DFT results

Within DFT-PBEsol, the band of the antisymmetric Mo-N stretch of NH bonded to two Mo and N (mixed with the skeletal bend at NH bonded to two Mo and N; Mo-N stretch of NH2 bonded to Mo and N; one mode per cell) at the reacting site after the step N2H4 → NHNH2* + H* (N2H4 dissociates at a bond to H) on bare Mo(110) (1.1 nm² cell) (remark: not checked against measurements; the product may have lower forms) is found to have an infrared intensity (per cell, field normal to the surface) of 0.1 km/mol.

the first transition state in the aqueous cleavage of the Sn-O bond of Sn(CH3)(OH)2-OSn(OH)2CH3 (a cluster model of a tin-oxo resist) by H2PO4⁻ (3 further explicit waters, etchant at 1 mol/L, a path on which the metal first binds the new group; at this point: Sn-O forms) was studied in ωB97M-V/SMD//B3LYP-D4, where its Sn-O Wiberg bond order (forming bond) equals 0.05.

the pre-reaction complex of the gas-phase protolysis Ti(CH3)Cl3 + HCOOH → Ti(HCOO)Cl3 + CH4 (spin multiplicity 1) was studied in PW6B95-D3(BJ)//ωB97X-D3(BJ) (remark: not checked against measurements), where its enthalpy at 298 K relative to the separated reactants equals -38.9 kJ/mol.

Within B3LYP-D4/C-PCM, INT3 of H2F3⁻ attack on the Si-N bond of the Si₃N₄ cluster model Si(NH2)F2-N(SiH3)2 in aqueous solution (3 further explicit waters, etchant at 1 mol/L, associative path; at this point: adduct) is found to have a Si-N distance (bond to the leaving group) of 1.818 Å.

Within DD-PBE0 on HSE06 geometries, a substitutional Si impurity at the Hf site paired with a substitutional N impurity at the O site in ferroelectric orthorhombic hafnium dioxide (charge 0, spin 1/2, on the O site with 3 Hf at a mean 2.10 Å, about C1 symmetry, nucleus: Hf with 6 O at 2.11 to 2.29 Å and 1 N at 2.29 Å, 2.29 Å from the atom with the most spin) (remark: this charge is never the stable one; the electron may be partly the host's own) is found to have a net spin on the atom (in its Voronoi cell) of -0.007 electrons.

HfHCp(NH) adsorbed on Hf/N-terminated HfN(100) was studied in rev-vdW-DF2 (remark: this method missed its lab check), where its formation energy (against Hf(s), CH4(g), NH3(g) and H2(g)) equals 1.89 eV.

Within DFT (r2SCAN), a Ga atom (bonded to 4 O; 3.26 Å from the defect) at interstitial H (charge -1; as H on metal; nearest metals Ga at 1.5 Å, Ga at 3.0 Å, Ga at 3.0 Å, Ga at 3.2 Å and Ga at 3.3 Å) in In-Ga-O in the amorphous phase (In:Ga at. ratio 1:5) (remark: not checked against measurements; a learned potential made the glass; usually not the lowest form at this charge; without the cell's charged background, about 0.2 eV higher per unit of positive charge; with the core hole its sign may differ) is found to have an initial-state Ga 1s binding-energy shift (relative to its element's mean in the defect-free film) of 0.05 eV and an initial-state Ga 1s binding-energy shift (relative to the same atom without the defect) of -0.10 eV.

the aqueous conversion of [Ta(C6H12NO3)(OH)2] (distorted octahedral, singlet, ligand bound by 3 alcohol O and 1 amine N) to [Ta(C6H13NO3)(OH)3] (pentagonal bipyramidal, singlet, ligand bound by 2 alcohol O, 1 alcohol OH and 1 amine N, protonated at coordinated alcohol O) (balanced by liquid water; ligand, in any protonation state: triethanolamine) was studied in LC-ωPBE-D3(BJ)/SMD//B3LYP-D4 with no outer waters (remark: not checked against measurements), where its standard Gibbs energy change at 25 °C equals 31.3 kJ/mol.

An N atom (bonded to 3 Si at 1.72 to 1.84 Å; 5.0 Å from the defect's centre; 2.9 Å into the amorphous Si3N4 from the other interface) at an N vacancy (charge +1; 4.2 Å into the amorphous Si3N4 from the interface) in a stack of Si(111)–Si3N4 interface was studied in r²SCAN ΔSCF on HSE06 geometries (remark: atoms' shifts narrowly missed their lab check; one small model of the interface; atoms move off their sites), where its core-level N 1s binding-energy shift (relative to the same atom without the defect) equals 3.58 eV.

Within ωB97M-V//ωB97X-D3(BJ), the gas-phase dissociative ionization e⁻ + GaMe3(py) → GaMe3 + pyridine⁺ + 2 e⁻ (py: pyridine) (remark: not checked against measurements) is found to have a thermochemical threshold energy at 0 K of 9.89 eV.

A gain peak (mostly the O-H stretch of hydrogen-bonded OH bonded to Si) in the infrared difference spectrum (after less before, reacting groups only, field normal to the surface, 20 cm-1 line width) of the step O-Hf(OMe)3* → O-HfH(OMe)2* + H2C=O (earlier: Hf(OMe)4 monomer binds at O-H and loses OMe as MeOH) on α-cristobalite SiO2(101) surface with 4.9 single silanol groups per nm² (1.6 nm² surface cell) was studied in r²SCAN+rVV10 (remark: such values missed their lab check in r2SCAN+rVV10; the product may have lower forms), where its harmonic wavenumber equals 3264 cm-1.

Rh migration by the vacancy mechanism in IrSi [Pnma] (on Ir's site, paired with a vacancy of Ir, axes b < a < c) was studied in optB86b-vdW on r²SCAN geometries (remark: not checked against measurements), where its solute-vacancy binding energy (positive if they attract) equals 0.00 eV.

the pre-reactive complex for gas-phase ligand exchange between CoCl2 and SiH(CH3)3 to form CoHCl and SiCl(CH3)3 (spin quartet) was studied in ωB97X-D3(BJ), where its Si-Cl distance (bond that the reaction forms) equals 3.80 Å and its Si-Cl Mayer bond order (bond that the reaction forms) equals 0.00.

Ga substituting for Cu in amorphous Cu50Zr50 (averaged over sites) was studied in RPBE on r²SCAN geometries (remark: not checked against measurements; a learned potential made the glass; some hops end in hardly any well; only 1 site gave a value; sites were chosen for an easy hop of the host's atom), where its barrier to hop into a neighbouring Cu vacancy equals 0.35 eV.

A C atom (in C9H24HfN3; bonded to 3 H and N; one of 3 alike) of the adsorbed product of the step Hf(NEtMe)4 → Hf(NEtMe)3* + NEtMe* on clean α-Al2O3(0001) slab (θ = 0.73 nm⁻²) was studied in r²SCAN ΔSCF on r²SCAN+rVV10 geometries (remark: not checked against measurements; the product may have lower forms), where its core-level C 1s binding-energy shift (relative to C bonded to 3 H and N in gaseous Hf(NEtMe)4, a mean over 4 such atoms) equals -0.38 eV, its initial-state part of the C 1s shift (relative to C bonded to 3 H and N in gaseous Hf(NEtMe)4, a mean over 4 such atoms) equals 0.36 eV and its final-state (screening) part of the C 1s shift (relative to C bonded to 3 H and N in gaseous Hf(NEtMe)4, a mean over 4 such atoms) equals -0.74 eV.

the CH3 adsorbate on the Si termination of NiSi2(111) with an existing PF3 adlayer (1.7 PF3 nm⁻²) (supercell area of 1.15 nm²) was studied in rev-vdW-DF2 (remark: this method missed its lab check on clean surfaces; an adsorbed state may be short-lived), where its adsorption energy (negative if bound) equals -2.76 eV and its change in adsorption energy from the clean surface (positive if weaker) equals -0.05 eV.